{"compound": "Hf₂Ag", "space_group": "I4/mmm, No. 139", "system": "cell parameters taken from Ti₂Ag", "method": "HSE", "calculated band gap [eV]": 0.00}
{"compound": "TiNi2Cu", "space_group": "I-4m2", "method": "HSE12s", "calculated band gap [eV]": 0.00}
{"compound": "ordered In₀.₅Ga₀.₂₅Al₀.₂₅As", "space_group": "I4̄2m, No. 121", "system": "cell parameters taken from In₂GaAlSb₄", "method": "HSE", "calculated band gap [eV]": 0.00}
{"compound": "Mg₂HgO₃", "space_group": "P6̄m2, No. 187", "method": "GGA-PBEsol", "calculated band gap [eV]": 0.00}
{"compound": "YCuAl₂", "space_group": "Cmcm, No. 63", "method": "HSE", "calculated band gap [eV]": 0.00}
{"compound": "ordered RuGe₀.₂Si₀.₈", "space_group": "P4/mmm, No. 123", "method": "HISS", "calculated band gap [eV]": 0.00}
{"compound": "Ga₃Bi₃Te₄Se₂", "space_group": "P1̄, No. 2", "method": "N12", "remark": "doubtful: so small a gap may close between the k-points", "calculated band gap [eV]": 0.03}
{"compound": "Sr₃SSe₂", "space_group": "P3̄m1, No. 164", "system": "+1% uniaxial deformation along [11̄00]", "method": "HSE", "calculated band gap [eV]": 3.13}
{"compound": "Cs3GaF6", "space_group": "P-1", "method": "r²SCAN", "calculated band gap [eV]": 6.95}
{"compound": "TlInZnSiTe₄", "space_group": "I222, No. 23", "system": "+1% uniaxial deformation along [100]", "method": "HISS", "calculated band gap [eV]": 0.69}
{"compound": "CsBiN", "space_group": "C2/m, No. 12", "system": "biaxially strained by +1% in the (010) plane", "method": "r²SCAN+SOC", "calculated band gap [eV]": 0.00}
{"compound": "Cu₃Au₂Sn", "space_group": "C2/m, No. 12", "method": "r²SCAN-L", "calculated band gap [eV]": 0.00}
{"compound": "NaGaAsH", "space_group": "P3m1, No. 156", "method": "PBE0", "remark": "doubtful: the step to a band edge, which was taken from another method's bands, may not hold here", "calculated band gap [eV]": 2.84}
{"compound": "ordered Hg₀.₂₅Zn₀.₇₅Se₀.₂₅Te₀.₇₅", "space_group": "R3m, No. 160", "system": "at 1 gigapascals", "method": "r²SCAN+D3(BJ)", "calculated band gap [eV]": 0.29}
{"compound": "Al (aluminium)", "space_group": "Fm3̄m, No. 225", "system": "shear strain of +1.12% between the [001] and [110] directions", "measured": "unstrained Al (Fm-3m): band gap 0 eV (a metal, no gap)", "method": "HSE", "calculated band gap [eV]": 0.00}
{"compound": "tetragonal iron hemiboride", "space_group": "I4/mcm, No. 140", "measured": "band gap 0 eV (a metal, no gap)", "method": "HSE03", "calculated band gap [eV]": 0.00}
{"compound": "Ti2VPt", "space_group": "P4/mmm", "method": "HSE", "calculated band gap [eV]": 0.00}
{"compound": "LiI", "space_group": "P-3m1", "measured": "LiI (Fm-3m): band gap 5.9 eV", "method": "DD-r²SCANH", "calculated band gap [eV]": 6.70}
{"compound": "β-SrHN", "method": "r²SCAN", "calculated band gap [eV]": 2.40}
{"compound": "BaSrScNbO₆", "space_group": "Cm, No. 8", "method": "GGA-PBEsol", "calculated band gap [eV]": 2.95}
{"compound": "RbTl2NbSe4", "space_group": "I-42m", "system": "at 2 GPa", "method": "r²SCANh", "calculated band gap [eV]": 2.56}
{"compound": "BaAu₂P₄", "space_group": "Fddd, No. 70", "method": "GGA-PBEsol", "calculated band gap [eV]": 0.23}
{"compound": "Ba₂Sr₂AsSbI₂", "space_group": "P2/m, No. 10", "method": "DD-RSH-CAM", "calculated band gap [eV]": 1.98}
{"compound": "LiScSTe", "space_group": "P3m1, No. 156", "system": "cell parameters taken from LiLuSTe", "method": "HISS", "calculated band gap [eV]": 2.48}